r2SCAN predicts that cubic ScAlW3O12 (P213, cubic) has a shear modulus of elasticity of 36 GPa and a Young modulus of 89 GPa.
PBEsol predicts that betaII-lithium orthovanadate has a formation energy of -2.40 eV atom⁻¹.
DD-RSH-CAM, with the vacuum from r2SCAN predicts that the (0001) surface of In2SiB6O12 (R-3) has an IP (DD-RSH-CAM, most stable surface) of 6.56 eV.
r2SCAN+rVV10 predicts that orthorhombic PdGaF7 (Cmcm, orthorhombic) has a formation energy of -2.01 eV atom⁻¹.
a learned potential, on slabs that it relaxed and DFT didn't predicts that cubic ZrTiN2 (Fd-3m, cubic) has a mean surface energy γ of the equilibrium morphology (slabs relaxed by ML force field, not by DFT) of 1.82 J m-2, a Wulff area fraction of the main facet family from slabs relaxed with a machine-learning potential but not with DFT of 100 %, a flatness of the equilibrium crystal shape from slabs relaxed with a machine-learning potential rather than DFT of 1, a Wulff shape elongation (MLIP-relaxed slabs, no DFT relaxation) of 1 and an equilibrium morphology sphericity (slabs optimised by ML potential, not by DFT) of 0.81.
r2SCAN predicts that the (001) orthorhombic Sc5O4N2 surface (Cmcm, orthorhombic) has an E_vac − E_F of 2.60 eV.
r2SCAN predicts that trigonal ScTi6C3O6 (P-31m, trigonal) has a total magnetic moment per atom of 0.00 μB/atom.
r2SCAN predicts that cubic Ti2OsIr2Ge2 (F-43m, cubic) has a total magnetic moment per atom of 0.00 μB/atom.
r2SCAN predicts that the (10-1) triclinic Mo7Se8 surface (P-1, triclinic) has an adsorption energy of the undissociated NH3 molecule with the r²SCAN meta-GGA of -1.34 eV.
r2SCAN predicts that monoclinic LaScCCl2 (P21/m, monoclinic) has a crystal density of 3.92 g/cm^3, an energy relative to competing phases of 169 meV atom⁻¹ and an E_coh of 5.31 eV atom⁻¹.
r2SCAN gives cubic W3Al (Fm-3m, cubic) a crystal density of 15.46 g/cm^3, an E_coh of 6.73 eV atom⁻¹ and a density of states at the Fermi level of 0.793 per eV per atom.
r2SCAN gives orthorhombic Re2O7 (rhenium heptoxide) (Cmc21, orthorhombic) a formation energy of -1.59 eV atom⁻¹. In experiments on Re2O7 (P212121), the formation enthalpy is -1240.1 kJ/mol (298 K).